Formula & Space group & System & Method & Highest spin magnetic moment among all atomic sites [μ_B] \\
\hline
MgMnTe$_{2}$ & P$\bar{4}$m2 & uniaxial ε_[001] = +2.4%, ε$_{⊥}$ = 0 & LDA & 4.012 \\